According to DFT-r2SCAN, Mn2Fe [P-62m] has a free-carrier plasma frequency of 4.61 eV, a Fermi velocity vF (rms) of 5.36 ×10⁵ m/s, a product of resistivity and mean free path of 17.8 ×10⁻¹⁶ Ω m², a min. plasma freq. of 4.31 eV, a largest intraband plasma frequency of 5.14 eV and a product of bulk resistivity and mean free path (ρ0λ) along the optimal axis of 13.5 ×10⁻¹⁶ Ω m².
According to DFT-HSE06, the cesium copper uranium telluride CsCuUTe₃ [No. 63] has a theoretical Eg^dir of 1.77 eV.